DFT results

Zr6Al2InN3 in Cmcm by SCAN+rVV10 (remark: doubtful: it includes the strain energy of another functional's geometry) → excess enthalpy over a mechanical mixture of P63/mmc Zr<sub>2</sub>InN and P63/mmc Zr<sub>2</sub>AlN 2.958 meV atom⁻¹